DFT results

With transition-state theory on RPBE with r²SCAN+rVV10's prefactor, we obtain for a single Ru adatom on W(110) with Mo in a quarter of its top layer (remark: not checked against measurements; the added element's arrangement is assumed) a rate per path of hopping in the easiest direction (25 °C) of 0.00040 s⁻¹, a rate per path of hopping in the easiest direction (100 °C) of 0.57 s⁻¹, a rate per path of hopping in the easiest direction (250 °C) of 2300 s⁻¹ and a rate per path of hopping in the easiest direction (400 °C) of 230000 s⁻¹.